Q: What does optB86b-vdW give for a neutral Mg antisite on the Ga site in MgLaGa2Al (I-4m2) (vs. pure elements, 25 atoms/cell) (remark: doubtful: it includes the strain energy of another functional's geometry)?
A: The defect formation energy is 1.04 eV.

Task: estimate the HISS result for Ti6Bi2N (0001) (P-3m1) (thickness t = 14.4 Å).
Answer: WF 4.00 eV

Q: What does r2SCAN give for Co6Mg3AlSi2 (Immm)?
A: The Al–neighbour distance averaged over the 8 closest atoms is 2.504 Å.

Task: estimate the PET-OMat-S (machine-learned potential) result for Co4Ni (I4/m).
Answer: V/N 10.8 Å^3/atom

Q: What does LDA give for delafossite ScAgO2 (11-20) (thickness t = 8.0 Å)?
A: The ionization energy is 5.21 eV.

Q: What does MACE-MPA-0 (machine-learned potential) give for Ti2VMoC4 (R3m)?
A: The B_0 is 304 GPa.

Q: What does LDA give for Mg3S2Se (Immm)?
A: The V/N is 17.8 Å^3/atom.

Task: estimate the WC result for PbS2 (100) (Pnnm) (thickness t = 10.8 Å).
Answer: CBM depth below vacuum 3.93 eV

Task: estimate the LDA result for a sheet of WTe2.
Answer: CBM depth below vacuum 3.89 eV

Task: estimate the HSE06 result for the neutral O self-interstitial in IrO3 (R-3c) (32-atom simulation cell, O-rich chemical potentials) (remark: doubtful: it includes the strain energy of another functional's geometry).
Answer: defect formation energy 2.71 eV

Task: estimate the r2SCAN result for Sr2Sc4SO7 (C2/m).
Answer: density 4.311 g/cm³, mean nearest-neighbor separation 2.177 Å, lattice parameter a 10.91 Å, b-axis lattice constant 3.288 Å, c lattice constant 10.72 Å and lattice angle β of the conventional cell 91.82 °

Task: estimate the r2SCAN result for Lu3ScH4O4Se4 (Cm).
Answer: alloy formation enthalpy from the P21/m parent compounds LuHOSe and ScHOSe 3.485 meV per atom

Task: estimate the TASK result for AgCoF4 (Cmmm) (remark: not the ground state).
Answer: net magnetization 0.67 μ_B/atom

Q: What does PBEsol give for Ti2Mo3Si4 (010) (P21/c) (thickness t = 13.2 Å)?
A: The γ_surf is 2.40 J/m2.

Task: estimate the PBEsol result for a neutral vacant Gd site in hexagonal GdH3 (P-3c1) (24-atom simulation cell) (remark: doubtful).
Answer: DOS spin polarization near E_F 23.12 %

Task: estimate the PBEsol result for the (001) surface of RhNi4Cu4 (I4/mmm) (7.0 Å film).
Answer: γ_surf 2.31 J/m2

Task: estimate the LDA result for Mg2SeI2 (R-3m).
Answer: hole effective mass (harmonic mean over directions) 0.562 m0

Q: What does PBEsol give for RaCd2P2 (11-20) (P-3m1) (thickness t = 6.6 Å)?
A: The ionization energy is 3.74 eV.

Q: What does PET-OMat-S (machine-learned potential) give for Sb at the Ge position (site 1 of 3) in La2Pt3HfGe4 (C222) (1 in every 12 substituted)?
A: The substitution energy is 0.54 eV.

Task: estimate the r2SCAN result for the (010) surface of V11Cr (Cmmm) (6.3 Å film).
Answer: γ_surf 2.71 J/m2

Q: What does r2SCAN give for tetragonal SnTiO3?
A: The median optical excitation energy is 6.213 eV.

Q: What does RS-DDH give for thortveitite (Sc2Si2O7) (C2/m)?
A: The computed largest eigenvalue gap in the neighborhood of the Fermi level is 7.394 eV and the computed energy separation between the highest filled and lowest empty states is 7.394 eV.

Task: estimate the PBEsol result for WRh5 (10-10) (P-62m) (thickness t = 12.2 Å).
Answer: mean density of states in a window of roughly ±0.2 eV centred on E_F 1.305 states/eV per atom

Q: What does SevenNet-0 (machine-learned potential) give for a neutral W antisite on the Te site (site 2 of 2) in NbW3Se6Te2 (P3m1) (vs. pure elements, 36 atoms/cell) (remark: doubtful: it includes the strain energy of another functional's geometry)?
A: The defect formation energy is 2.83 eV.